Simulation summary

cubic GaPd2Mg in Fm-3m, No. 225 by r2SCAN, for the best-conducting or the mean polarisation => first plasmon energy Ep (best-conducting or mean polarisation) 13.03 eV
Ac2Hg2InGa5 in P-4m2 by DFT (r2SCAN) => decomposition energy (negative if stable) 10 meV per atom, energy of cohesion 2.96 eV/atom
monoclinic Tl2Li2SiO4 in C2, No. 5, gap: G0W0, wavelength: 589, thickness: 500 by r2SCAN with independent particles and G0W0's gap, at 589 nm => sub-direct-gap refractive index n(589 nm) 1.97, Δn at 589 nm (for hν < direct Eg) 0.099
monoclinic NO2BrF6 in C2/m, No. 12 by r2SCAN+D4 => heat of formation -0.81 eV/atom
orthorhombic Pd3Te2 in Cmcm, No. 63 by r2SCAN, from the optical spectrum => ħω_p (Drude) 4.85 eV
BaTaNbO6 in P4mm by DFT (r2SCAN) => theoretical minimum vertical gap between the valence and conduction bands 2.60 eV
cubic Ir2ZrMg in Fm-3m, No. 225 by DFT (r2SCAN) => total magnetic moment per atom 0.00 μB/atom
InBN in Pca21 by r2SCAN+rVV10, for the best-conducting or the mean polarisation => first plasmon energy Ep (best-conducting or mean polarisation) 4.86 eV